First-principles data

Si(100)-2×1 fully covered by Cl-Si-Si-Cl dimers, one impact of a neutral 25 eV Ar atom, incident along the normal, aimed at a point 0.1 Å from the middle of the widest gap between the top atoms, on a line that passes 1.90 Å from Si 1.2 Å below the top and 0.15 Å from Si 2.5 Å below the top, slab at 0 K | r2SCAN molecular dynamics (remark: one trajectory, not a mean) | r_min(projectile–Cl) over the trajectory 2.63 angstrom | r_min(projectile–Si) over the trajectory 1.61 angstrom | max. recoil KE of any Si slab atom 11.78 eV | max. recoil KE of any Cl slab atom 0.15 eV